Calculated properties

reaction Rh(C2H4)2(acac)* + O* → Rh(C2H4)2* + CH3C(O)2CHC(CH3)O* on Rh(100), acac: acetylacetonate
functional: harmonic transition-state theory on rev-vdW-DF2
remark: this method missed its lab check on barriers; only an estimate, as no saddle converged
log10 of the forward rate constant in s⁻¹ at 200 °C, per site at unit coverages: -6.0
log10 of the forward rate constant in s⁻¹ at 300 °C, per site at unit coverages: -2.7
log10 of the forward rate constant in s⁻¹ at 400 °C, per site at unit coverages: -0.3
log10 kb (s⁻¹ per site, unit coverages) at 300 °C: -4.4

reaction HCOOH* → HCO* + OH* on Ir(111) precovered with 1.9 acac per nm², 1.61 nm² cell, acac: acetylacetonate
functional: harmonic transition-state theory on RPBE//rev-vdW-DF2
log10 kf(200 °C) in s⁻¹: 6.1
log10 kf(300 °C) in s⁻¹: 7.0
log10 kf(400 °C) in s⁻¹: 7.7
log10 kb (s⁻¹ per site, unit coverages) at 300 °C: 8.5

reaction of adsorbed H2O with adsorbed Cl to give adsorbed HCl and adsorbed OH on Ru(0001) pre-covered with 5.9 Cl atoms per nm², simulation cell of 1.02 nm² in the surface plane
functional: harmonic transition-state theory on r2SCAN+rVV10//rev-vdW-DF2
remark: the same calculation in rev-vdW-DF2 missed its lab check on clean surfaces' barriers
log10 of the forward rate constant in s⁻¹ at 200 °C, per site at unit coverages: -1.6
log10 of the forward rate constant in s⁻¹ at 300 °C, per site at unit coverages: 1.0
log10 of the forward rate constant in s⁻¹ at 400 °C, per site at unit coverages: 2.8
log10 kb (s⁻¹ per site, unit coverages) at 300 °C: 11.6

the reaction MoCl4* + B* → MoCl3* + BCl* on Mo(321) precovered with 16.2 B per nm², 1.11 nm² cell
functional: harmonic transition-state theory on optB88-vdW//rev-vdW-DF2
remark: the same calculation in rev-vdW-DF2 missed its lab check on clean surfaces' barriers; a pose with a barely broken bond is lower; an adsorbed state may be short-lived; it may split as it lands; the search may have missed a lower arrangement of the layer; only an estimate, as no saddle converged; may be too fast, as any rise to the separated fragments isn't counted
log10 of the forward rate constant in s⁻¹ at 200 °C, per site at unit coverages: 12.8
log10 of the forward rate constant in s⁻¹ at 300 °C, per site at unit coverages: 12.8
log10 of the forward rate constant in s⁻¹ at 400 °C, per site at unit coverages: 12.9